1. ZrSiO₄ (zirconium silicate) [#141], hydrogen interstitial neighboring a hydrogen interstitial, charge -1, spin 1/2, about C1 symmetry, nucleus: Zr with 8 O at 2.19 to 2.33 Å and 1 H at 2.31 Å, with the most spin: DD-PBE0 on HSE06 geometries (remark: hardly checked against measurements for such a metal; this charge is never the stable one; the orbital term is left out, and may be large; the isotropic part lacks core polarization) anisotropic component (A∥ − A_iso)/2 of the ⁹¹Zr hyperfine tensor 22.5 MHz
2. bixbyite yttrium oxide, titanium dopant on an yttrium site, most stable configuration of each charge state: DD-r2SCAN (remark: the supercell may bias an open shell's anisotropy; not checked against measurements) formation energy sensitivity to equibiaxial tensile strain in the (001) plane for the defect with charge 0, ∂E_form/∂ε 103 meV/%, strain derivative of the defect formation energy for uniaxial stress along [110] (tensile strain positive), charge state 0, minimum over defect orientations 38 meV/%, rate of change of the formation energy with uniaxial-stress tensile strain along [110], q = 0, highest value over orientations 46 meV/%
3. dangling bond on an N atom bonded to two Ga and one Al, near Si₃N₄/polar-Al₀.₂₅Ga₀.₇₅N interfaces, 0.9 Å into the Al0.25Ga0.75N from interface 2, the N face, (000-1), of Al0.25Ga0.75N against Si3N4, total charge +1, reaction: N-H + H on an anion → bare N + H2: r2SCAN + harmonic transition-state theory (remark: one path at one site in one model; only H's modes are counted; no tunnelling; not checked against measurements) H/D KIE for the forward step at 125 °C 10.3, H/D KIE for the forward step at 400 °C 3.7
4. clean Cu(100), O atom (bonded to C, and to Cu of the surface) of intact adsorbed HCOOH, adsorbate coverage of 0.99 per nm²: r2SCAN+rVV10 d_O-C 1.22 angstrom, r(O_ads–Cu_surf) 2.08 angstrom, height relative to the topmost heavy atom of the surface before adsorption 2.2 angstrom
5. β-silicon nitride, oxygen interstitial neighboring a phosphorus dopant on a silicon site, charge state 0, Cs symmetry: PBEsol at r2SCAN's lattice length of the defect's O-P bond 1.500 angstrom
6. MgO [Fm-3m], Li on Mg's site next to Ti on Mg's site, in its lowest form at each charge: DD-r2SCAN (remark: not checked against measurements) Ω_rel for q = -1 with E_F at the valence-band maximum 4.3 Å3, relaxation volume for q = -1, E_F at the CBM -6.1 Å3
7. a free-standing (-111) film of 6 cation layers cut from monoclinic (P21/c) Hf0.5Zr0.5O2, Hf and Zr in alternate planes, with 2 H2O taken up on each face, doped with 2 Gd for Hf and 1 O vacancy per 44 Å² cell, dopants in the middle layers: r2SCAN on r2SCAN+rVV10 geometries (remark: not checked against measurements; sensitive to the arrangement of H; its sign can depend on which middle layer the dopants took) ΔE_vac(doped) − ΔE_vac(undoped), both taken as the originally higher-E_vac face minus the originally lower one 0.46 eV
8. Zn₄SeS₃ [#215], silicon dopant on a sulfur site, ordered compound, μ_i set to the pure elements: rev-vdW-DF2 with HSE06 band edges (remark: not checked against measurements) defect formation energy with E_F halfway between the VBM and CBM 4.26 eV, equilibrium charge state for a mid-gap Fermi level 0.00 e
9. amorphous oxide with a metal composition of In:Ga:Zn = 3:2:1, O atom (bonded to 1 Ga and 3 Zn at 1.88 to 2.05 Å), no defects, quench #8: r²SCAN (remark: such values missed their lab check; a learned potential made the glass) nuclear quadrupole coupling constant C_Q of ¹⁷O -2.15 MHz, quadrupole asymmetry parameter η 0.55
10. amorphous InZnO_x (In/Zn = 1/2), In atom (bonded to 6 O; 3.75 Å from the defect) at interstitial H (charge -1; as H on metal; nearest metals Zn at 1.6 Å, In at 1.8 Å, Zn at 2.4 Å, Zn at 2.9 Å and Zn at 3.1 Å): r²SCAN (remark: not checked against measurements; a learned potential made the glass; usually not the lowest form at this charge; without the cell's charged background, about 0.2 eV higher per unit of positive charge; with the core hole its sign may differ) initial-state In 1s core-level shift (CLS) from the mean In binding energy in the defect-free film -0.23 eV, defect-induced initial-state shift in the In 1s binding energy of the same atom -0.14 eV
11. bare CaO(100), reaction Ca(OCH3)* + CH3OH(g) → Ca(OCH3)2* + H* (on O) at a top Ca atom (originally bonded to 5 O), 1.37 nm² cell: rev-vdW-DF2//r2SCAN+rVV10 (remark: not checked against measurements) ligand-uptake reaction energy -1.04 eV
12. gaseous NbI2, name: niobium diiodide: binary-encounter-Bethe (BEB) theory on G0W0 levels//ωB97X-D3(BJ) (remark: not checked against measurements) total electron ionization cross section at 70 eV 16.6 Å², total electron ionization cross section at 100 eV 15.2 Å², total electron ionization cross section at 200 eV 11.1 Å², total electron ionization cross section at 500 eV 6.16 Å², total electron ionization cross section at 1000 eV 3.65 Å²
13. α-cristobalite SiO2(101) with 4.9 single silanols per nm², band of the symmetric N-C stretch of CH3 bonded to N (2 modes per cell) at the reacting site after the step O-H* + HfCp(NMe2)3 → O-Hf(C5H5)(NMe2)2* + HNMe2, 1.6 nm² cell: r2SCAN+rVV10 (remark: such values missed their lab check in r2SCAN+rVV10; the product may have lower forms) mean harmonic wavenumber weighted by IR intensity 947 cm^-1, harmonic frequency ω of the deuterated analog (D for H) 834 cm^-1
14. [Ir(H₂O)₆]3+ + C₂H₇NO = [Ir(C₂H₇NO)(H₂O)₄]3+ + 2 H₂O (aqueous), ligand, in any protonation state: ethanolamine: PBE0-D3(BJ)/SMD//B3LYP-D4 with 12 explicit outer waters (remark: the same calculation in ωB97M-V/SMD missed its lab check; the method's mean absolute error on like measurements is 3.3 log units) log10 of the association constant at 25 °C 12.4
15. 4H-SiC [P63mc], B on Si's site next to Be on Si's site, 4H polytype, charge 0, spin 1/2, on the hexagonal site of Si and the hexagonal site of Si, about C1 symmetry, nucleus: Si with 4 C at 1.86 to 1.90 Å, 1.86 Å from the atom with the most spin: HSE (remark: the cell is far too small for this state; the isotropic part lacks core polarization) ²⁹Si principal hyperfine coupling constant (smallest in magnitude) 9.20 MHz, ²⁹Si hyperfine parameter A_2 (principal values ordered by magnitude) 9.44 MHz, silicon-29 hyperfine interaction along the principal axis of strongest coupling 9.64 MHz
16. bare α-Al2O3(0001), C atom (bonded to N and 3 C) of intact adsorbed Ta(NtBu)(NEt2)3, coverage 0.73 per nm²: PBEsol ΔSCF on r2SCAN+rVV10 geometries (remark: not checked against measurements; partly dissociated, with a bond stretched by over 18%) core-level C 1s binding-energy shift (relative to C bonded to N and 3 C in gaseous Ta(NtBu)(NEt2)3) 0.66 eV